formula & symmetry & theory & density of states within about 0.4 eV of the Fermi level [states/eV per atom] \\
\hline
Nb6AlGa & Pm-3 & PBEsol & 1.242 \\
A15 Nb3Ga & Pm-3n & LDA & 1.305 \\